Calculated properties

When an O atom (bonded to 1 In and 2 Ga; to 2 In and 1 Ga without the defect; 1.85 Å from the defect) at an O vacancy holding one H (charge +1; as H on metal; the missing O was bonded to 1 In and 2 Ga; nearest metals Ga at 1.5 Å, Ga at 2.0 Å, In at 2.5 Å, In at 3.2 Å and Ga at 3.6 Å) in amorphous phase of InGaZnO4 (3 K/ps quench) is calculated with LAK on r2SCAN geometries (remark: such values missed their lab check; a learned potential made the glass; includes a lasting rearrangement of the glass), the oxygen-17 quadrupolar coupling C_Q is 5.36 MHz.